Crystal, Symmetry, Method, Volume scaling exponent of the magnetic moment, K [GPa]
orthorhombic FeRh6Ga5, Cmmm, DFT-r2SCAN, 0.41, 214